{"formula": "β-Ga2O3", "sg": "C2/m", "case": "Al on Ga's site next to Li on Ga's site, charge -1, spin 1/2, on the Ga site with 4 O at a mean 1.84 Å and the Ga site with 6 O at a mean 2.00 Å, about C1 symmetry, nucleus: Ga with 6 O at 1.92 to 2.09 Å, 2.01 Å from the atom with the most spin", "xc": "HSE06", "remark": "the isotropic part lacks core polarization", "⁶⁹Ga principal hyperfine coupling constant (smallest in magnitude) [MHz]": -66.7, "⁶⁹Ga A-tensor eigenvalue of intermediate magnitude [MHz]": -67.0, "⁶⁹Ga A-tensor eigenvalue of largest magnitude [MHz]": -69.6}